Simulation summary

gas-phase reaction LaMe3 + NH3 → LaMe2(NH2) + CH4
functional: PBE0-D3(BJ)
remark: not checked against measurements
reaction enthalpy at 298 K: -115.6 kJ mol⁻¹
entropy change of the reaction at 298 K and 1 bar: -6 J/(mol K)

the gas-phase reaction Al(EtCp)Cl2 → AlCl2 + EtCp
functional: ωB97M-V//PBE0-D3(BJ)
remark: not checked against measurements
reaction enthalpy at 298 K: 345.6 kJ mol⁻¹

gas-phase reaction Mo(NtBu)2H(StBu) → Mo(NtBu)2 + tBuSH
functional: r²SCAN-D4//PBE0-D3(BJ)
remark: not checked against measurements; a ground state's spin is unsure
reaction enthalpy at 298 K: 300.8 kJ mol⁻¹

gas-phase reaction In(NEt2)3 → InH(NEt2)2 + EtN=CHMe
functional: CCSD(T)//PBE0-D3(BJ)
remark: not checked against measurements
reaction enthalpy at 298 K: 76.6 kJ mol⁻¹

the gas-phase reaction Ru(dmbd)(CO)3 → Ru(CO)3 + dmbd, dmbd: 2,3-dimethylbutadiene
functional: RPBE//PBE0-D3(BJ)
remark: not checked against measurements
reaction enthalpy at 298 K: 197.2 kJ mol⁻¹

gas-phase reaction Rh(CH2CHCH2)(CO)2 → Rh(CH2CHCH2)(CO) + CO
functional: RPBE//PBE0-D3(BJ)
remark: not checked against measurements
reaction enthalpy at 298 K: 175.2 kJ mol⁻¹

gas-phase reaction Ta(OEt)5 + HF → TaF(OEt)4 + EtOH
functional: ωB97M-V//PBE0-D3(BJ)
remark: not checked against measurements
reaction enthalpy at 298 K: -43.6 kJ mol⁻¹
ΔGr at 298 K and 1 bar: -59 kJ mol⁻¹
ΔGr at 500 K and 1 bar: -70 kJ mol⁻¹
ΔGr at 700 K and 1 bar: -81 kJ mol⁻¹

gas-phase reaction cyclo[CHCHCHCHCHCHCHCH] → cyclo[CCHCHCCHCHCHCH] + H2
functional: r²SCAN+rVV10//PBE0-D3(BJ)
remark: not checked against measurements
reaction enthalpy at 298 K: 269.3 kJ mol⁻¹

gas-phase reaction GeH3(SH) → GeH2 + H2S
functional: CCSD(T)//PBE0-D3(BJ)
remark: not checked against measurements
reaction enthalpy at 298 K: 183.8 kJ mol⁻¹

gas-phase reaction HfI4 + Si(NH2)(OSiH3)3 → Hf(NH2)I3 + SiI(OSiH3)3, second reactant: a molecular model of an amino group on oxide; surface modeled: silicon oxynitride
functional: CCSD(T)//ωB97X-D3(BJ)
remark: not checked against measurements; the pair has a much lower bound form, so the molecule may stay on the site instead
enthalpy of reaction at 298 K: 53.3 kJ mol⁻¹

gas-phase reaction SiI(CH3)3 → SiI(CH3)2 + CH3
functional: r²SCAN+rVV10//PBE0-D3(BJ)
remark: not checked against measurements
reaction enthalpy at 298 K: 350.9 kJ mol⁻¹

gas-phase reaction La(NEtMe)3 + H2O → La(NEtMe)2(OH) + HNEtMe
functional: ωB97M(2)//PBE0-D3(BJ)
remark: not checked against measurements
reaction enthalpy at 298 K: -75.5 kJ mol⁻¹

gas-phase reaction Mo(cyclo[CH2CHCHCHCHCHCH])(CO)2 + B(OH)(OSiH3)2 → MoH(cyclo[CH2CHCHCHCHCHCH])(OB(OSiH3)2)(CO)2, second reactant: a molecular model of boron's hydroxyl; surface modeled: silica
functional: PBE0-D3(BJ)//ωB97X-D3(BJ)
remark: not checked against measurements
enthalpy of reaction at 298 K: -68.3 kJ mol⁻¹

gas-phase reaction Rh(EtCp)(chd) → Rh(cyclo[CH2CHCHCHCHCH]) + cyclo[C(CH2CH3)CHCH2CHCH], chd: 1,3-cyclohexadiene
functional: r²SCAN+rVV10//PBE0-D3(BJ)
remark: not checked against measurements; a ground state's spin is unsure
reaction enthalpy at 298 K: 365.2 kJ mol⁻¹

gas-phase reaction Ba(NEtMe)2 → BaH(NEtMe) + MeN=CHMe
functional: PBE0-D3(BJ)
remark: not checked against measurements
reaction enthalpy at 298 K: 160.6 kJ mol⁻¹
entropy change of the reaction at 298 K and 1 bar: 176 J/(mol K)

vapor-phase ligand metathesis of TaBr₅ with Al(C₂H₅)₃ giving Ta(C₂H₅)Br₄ and Al(C₂H₅)₂Br
functional: r²SCAN-D4//ωB97X-D3(BJ)
remark: not checked against measurements
enthalpy of reaction at 298 K: -53.4 kJ mol⁻¹

gas-phase reaction TaH(OEt)4 → Ta(OEt)3 + EtOH
functional: PBE0-D3(BJ)
remark: not checked against measurements
reaction enthalpy at 298 K: 252.3 kJ mol⁻¹
entropy change of the reaction at 298 K and 1 bar: 205 J/(mol K)

gas-phase silyl group transfer between TaCl₅ and SiH₄ producing Ta(SiH₃)Cl₄ and HCl
functional: PW6B95-D3(BJ)//ωB97X-D3(BJ)
remark: not checked against measurements
enthalpy of reaction at 298 K: 118.9 kJ mol⁻¹

insertion channel of the gas-phase SiF₂ + ZnCl₂ reaction leading to Zn(SiClF₂)Cl
functional: PBE0-D3(BJ)//ωB97X-D3(BJ)
enthalpy of reaction at 298 K: -151.8 kJ mol⁻¹

gas-phase reaction Ti(NEtMe)4 + H2S → Ti(NEtMe)3(SH) + HNEtMe
functional: PBE0-D3(BJ)
remark: not checked against measurements
reaction enthalpy at 298 K: -45.9 kJ mol⁻¹
entropy change of the reaction at 298 K and 1 bar: 28 J/(mol K)

gas-phase reaction HCl + Si(CH3)(OSiH3)3 → CH4 + SiCl(OSiH3)3, second reactant: a molecular model of a methyl; surface modeled: a low-k organosilicate
functional: CCSD(T)//ωB97X-D3(BJ)
remark: not checked against measurements
enthalpy of reaction at 298 K: -92.8 kJ mol⁻¹

gas-phase reaction Al(C2H5)2(acac) → Al(C2H5)2 + acac, acac: acetylacetonate
functional: PBE0-D3(BJ)
remark: not checked against measurements
reaction enthalpy at 298 K: 559.2 kJ mol⁻¹
ΔrS(298 K, 1 bar): 227 J/(mol K)

the gas-phase ligand exchange Al(N(CH3)2)3 + AlH3 → AlH(N(CH3)2)2 + AlH2(N(CH3)2)
functional: PBE0-D3(BJ)//ωB97X-D3(BJ)
remark: not checked against measurements
enthalpy of reaction at 298 K: -24.4 kJ mol⁻¹

gas-phase reaction WCp2H2 + H2 → WCpH3 + CpH
functional: ωB97M-V//PBE0-D3(BJ)
remark: not checked against measurements; unsure, as CCSD(T) disagrees; a ground state's spin is unsure
reaction enthalpy at 298 K: 324.5 kJ mol⁻¹
ΔGr at 298 K and 1 bar: 291 kJ mol⁻¹
ΔGr at 500 K and 1 bar: 269 kJ mol⁻¹
ΔGr at 700 K and 1 bar: 247 kJ mol⁻¹

gas-phase reaction PdCp(allyl) + HF → PdCpF + propene
functional: CCSD(T)//PBE0-D3(BJ)
remark: not checked against measurements; a ground state's spin is unsure
reaction enthalpy at 298 K: 161.6 kJ mol⁻¹

vapor-phase ligand metathesis of SiH₃N(CH₃)₂ with Al(CH₃)₂Cl giving SiH₂ClN(CH₃)₂ and AlH(CH₃)₂
functional: ωB97M-V//ωB97X-D3(BJ)
remark: not checked against measurements
enthalpy of reaction at 298 K: 58.1 kJ mol⁻¹
ΔG_rxn (100 °C, 1 bar): 60.6 kJ mol⁻¹
ΔG_rxn (200 °C, 1 bar): 61.5 kJ mol⁻¹
ΔG_rxn (300 °C, 1 bar): 62.5 kJ mol⁻¹
ΔG_rxn (400 °C, 1 bar): 63.5 kJ mol⁻¹

gas-phase reaction cyclo[C(CH3)CH2CH2CHCHCH] → cyclo[C(CH3)CHCH2CHCHCH] + H
functional: r²SCAN-D4//PBE0-D3(BJ)
remark: not checked against measurements
reaction enthalpy at 298 K: 290.9 kJ mol⁻¹

gas-phase reaction Rh(MeCp)(CO)2 + H2 → RhH(CO)2 + MeCpH
functional: ωB97M-V//PBE0-D3(BJ)
remark: not checked against measurements
reaction enthalpy at 298 K: 169.6 kJ mol⁻¹
ΔGr at 298 K and 1 bar: 147 kJ mol⁻¹
ΔGr at 500 K and 1 bar: 131 kJ mol⁻¹
ΔGr at 700 K and 1 bar: 116 kJ mol⁻¹

gas-phase reaction Ta(NtBu)(NMe2)3 + H2 → Ta(NtBu)H(NMe2)2 + HNMe2
functional: ωB97M-V//PBE0-D3(BJ)
remark: not checked against measurements
reaction enthalpy at 298 K: 79.7 kJ mol⁻¹
ΔGr at 298 K and 1 bar: 58 kJ mol⁻¹
ΔGr at 500 K and 1 bar: 43 kJ mol⁻¹
ΔGr at 700 K and 1 bar: 29 kJ mol⁻¹

gas-phase reaction CH2CHCCH → CHCCCH + H2
functional: RPBE//PBE0-D3(BJ)
remark: not checked against measurements
reaction enthalpy at 298 K: 155.2 kJ mol⁻¹

vapor-phase ligand metathesis of BBr₃ with SiH₃N(CH₃)₂ giving BBr₂N(CH₃)₂ and SiH₃Br
functional: r²SCAN-D4//ωB97X-D3(BJ)
remark: not checked against measurements
enthalpy of reaction at 298 K: -115.9 kJ mol⁻¹

gas-phase silyl group transfer between Pt(CH₂CHCH₂)₂ and SiH₄ producing Pt(CH₂CHCH₂)(SiH₃) and CH₃CHCH₂
functional: ωB97M-V//ωB97X-D3(BJ)
remark: not checked against measurements
enthalpy of reaction at 298 K: 56.5 kJ mol⁻¹
ΔG_rxn (100 °C, 1 bar): 29.0 kJ mol⁻¹
ΔG_rxn (200 °C, 1 bar): 22.3 kJ mol⁻¹
ΔG_rxn (300 °C, 1 bar): 15.8 kJ mol⁻¹
ΔG_rxn (400 °C, 1 bar): 9.4 kJ mol⁻¹